Calculated properties

According to r2SCAN meta-GGA, an O atom (bonded to 3 In and 1 Zn; 3.08 Å from the defect) at an O vacancy (charge 0; the missing O was bonded to 3 In and 1 Zn; nearest metals Zn at 1.7 Å, In at 1.8 Å, In at 2.2 Å, In at 2.6 Å and Zn at 3.5 Å) in amorphous oxide with a metal composition of In:Ga:Zn = 2:1:1 (remark: such values missed their lab check; a learned potential made the glass) has a ¹⁷O quadrupole coupling constant (C_Q) of 1.64 MHz and an EFG asymmetry parameter η of 0.52. According to optB88-vdW on rev-vdW-DF2 geometries, an ordered monolayer of the phosphonic acid C6H7O3P (R-PO(OH)2 → RPO3* + H2, R = phenyl) on bare Mo(110) (3.58 molecules per nm², 1 per cell) (remark: not checked against measurements) has an energy change per molecule on reaction of the gas with the uncoated surface (negative if energy is released) of -3.87 eV. According to scalar-relativistic ωB97M-V, an isolated neutral Be–Ba atom pair (lowest-lying state found, measured from the free-atom dissociation limit) (remark: not checked against measurements) has an interaction energy ΔE_int at 2.6 Å of 0.818 eV. According to optB88-vdW//rev-vdW-DF2, cyclo[C(C(C)(CH3))CHCC(C)CHCH]* → cyclo[C(C(C)(CH2))CHCC(C)CHCH]* + H* on Ru(10-11) (remark: the same calculation in rev-vdW-DF2 missed its lab check) has an E_TS − E_IS, with the adsorbed reactant as initial state of 0.98 eV. At the DFT-LDA level, BaTiO3 perovskite (monodomain P4mm phase under -2% (001) epitaxial strain, pseudocubic axes chosen so that a ≤ b, 0 K, lattice vectors fixed) (remark: the same calculation in r2SCAN+rVV10 missed its lab check; the cell is polar, so this may be a frozen ferroelectric's response) shows a ΔD/(ε_0 ΔE) normal to the film between E = ±1 MV/cm of 26.9, a change in out-of-plane polarization from 0 to 1 MV/cm, for the stiffer sign of the field of 2.21 μC/cm² and a stored energy density at an out-of-plane field of 1 MV/cm in the stiffer direction of 1.06 J/cm³. At the ωB97M-V//ωB97X-D3(BJ) level, gaseous AlMe2(AsH3)⁻ (anion of: (arsine)dimethylaluminium) shows a lowest-energy spin multiplicity of 1. According to RPBE//rev-vdW-DF2, CH2 on Al-terminated RuAl(100) (remark: the same calculation in rev-vdW-DF2 missed its lab check) has a formation energy referenced to gas-phase CH4 and H2 of 1.33 eV. At the B2GP-PLYP-D3(BJ)//ωB97X-D3(BJ) level, gaseous Rh(chd) (name: (1,3-cyclohexadiene)rhodium) (remark: not checked against measurements) shows a vertical IP of 5.83 eV and an adiabatic IP of 5.59 eV. At the r2SCAN+rVV10 level, BMe3 adsorbed on amorphous SiO2 with 4.1 OH per nm² (molecular adsorption, coverage 0.69 nm⁻²) (remark: one small patch, and a learned potential made the glass; the surface is metastable, as it has a lower form) shows a Bader net charge on the adsorbed molecule or its fragments of 0.03 e and an adsorption-induced vacuum level shift of -0.06 eV. At the transition-state theory on r2SCAN+rVV10 level, the reaction Mo(CO)6 → Mo(CO)5* + CO at a full inhibitor layer of butylamine (bound by BuNH2 + OH* → C4H10N* + H2O; 3.6 per nm²), less one molecule per cell, on amorphous Al2O3 with 7.2 OH per 100 Å² of surface (1.11 nm² surface unit cell, gas-phase pressure of 10 Pa) (remark: not checked against measurements; an unconfirmed saddle; one patch of a glass that a learned potential made; the separated products may be too high; the slab has a lower form; with estimated vibrations) shows a common logarithm of the net per-site reaction rate in s⁻¹ at 150 °C, competition from other reactions ignored of -6.3, a common logarithm of the net per-site reaction rate in s⁻¹ at 250 °C, competition from other reactions ignored of -5.1 and a common logarithm of the net per-site reaction rate in s⁻¹ at 350 °C, competition from other reactions ignored of -4.2. According to PBE0-D3(BJ)//ωB97X-D3(BJ), the gas-phase dissociative electron attachment e⁻ + Ru(CO)3(CNMe) → Ru(CO)3⁻ + CNMe (CNMe: methyl isocyanide) (remark: not checked against measurements) has a thermochemical threshold at 0 K of 0.27 eV. According to r2SCAN + transition-state theory with a kT/h prefactor, a regular As-As bond near the Al2O3/As-terminated In0.5Ga0.5As(001) interface (1.2 Å into the In0.5Ga0.5As from interface 1, the upper As-terminated (001) face of In0.5Ga0.5As against Al2O3, total charge 0, reaction: among the atoms of As-As + HF, a step that breaks As-As, Al-O and F-H and forms As-As, As-H, Al-F and Al-F) (remark: one path at one site in one model; a more direct path may be much lower; an end point may not be fully relaxed; the path dips below its start; not checked against measurements) has a log₁₀ of the forward reaction rate (s⁻¹) including zero-point energy at 125 °C of 9.6 and a log₁₀ of the forward reaction rate (s⁻¹) including zero-point energy at 400 °C of 11.2.